Calculated properties

SnMnMgCl6 (P-31c) by r²SCAN+U+rVV10 => sizes of spin moments (with spin-orbit coupling, Mn) 4.48 μB
Gd3Mg3HgGa2 (P-62m) by r²SCAN => sizes of spin moments (with spin-orbit coupling, Gd) 7.18 μB
SnNpF6 (Fm-3m) by r²SCAN+U => sizes of spin moments (with spin-orbit coupling, Np) 2.48 μB
Nb2TaTi (F-43m) by r²SCAN => sizes of spin moments (with spin-orbit coupling, Ti) 0.67 μB, sizes of spin moments (with spin-orbit coupling, Ta) 0.19 μB, sizes of spin moments (with spin-orbit coupling, Nb) 0.17 μB, net spin moment (with spin-orbit coupling) 1.17 μB per formula unit
Cs2Np3O14Se2 (P-1) by r²SCAN+U => sizes of spin moments (with spin-orbit coupling, Np) 0.74 μB, net spin moment (with spin-orbit coupling) 0.93 μB per formula unit
Ta2Eu3N6 (I4/mmm) by r²SCAN => sizes of spin moments (with spin-orbit coupling, N) 0.13 μB, net spin moment (with spin-orbit coupling) 18.93 μB per formula unit
HfPaFe2O8 (I-4m2) by r²SCAN+U => sizes of spin moments (with spin-orbit coupling, Fe) 3.57 μB, net spin moment (with spin-orbit coupling) 9.00 μB per formula unit
Zn4PtNi15 (P4/mmm) by r²SCAN => sizes of spin moments (with spin-orbit coupling, Pt) 0.32 μB, net spin moment (with spin-orbit coupling) 7.47 μB per formula unit
PuPO (Cmcm) by r²SCAN => sizes of spin moments (with spin-orbit coupling, Pu) 3.97 μB, net spin moment (with spin-orbit coupling) 4.52 μB per formula unit
HfCr2Tl3Se6 (C2/m) by r²SCAN => sizes of spin moments (with spin-orbit coupling, Cr) 3.11 μB, net spin moment (with spin-orbit coupling) 6.89 μB per formula unit
PbCrSeO6 (C2) by r²SCAN => sizes of spin moments (with spin-orbit coupling, Cr) 1.61 μB
AlIrNiTa (I-4m2) by r²SCAN => sizes of spin moments (with spin-orbit coupling, Ni) 0.66 μB, net spin moment (with spin-orbit coupling) 1.00 μB per formula unit
MnTl2Cl3F (Immm) by r²SCAN+U+rVV10 => sizes of spin moments (with spin-orbit coupling, Mn) 4.11 μB
Ni14MnW (P4/mmm) by r²SCAN => sizes of spin moments (with spin-orbit coupling, Mn) 3.67 μB, net spin moment (with spin-orbit coupling) 11.09 μB per formula unit
TaBr4F6 (P21/c) by r²SCAN+rVV10 => sizes of spin moments (with spin-orbit coupling, Br) 0.15 μB, net spin moment (with spin-orbit coupling) 0.97 μB per formula unit
Th3PuO8 (R-3m) by r²SCAN+U => sizes of spin moments (with spin-orbit coupling, Pu) 3.51 μB, net spin moment (with spin-orbit coupling) 3.86 μB per formula unit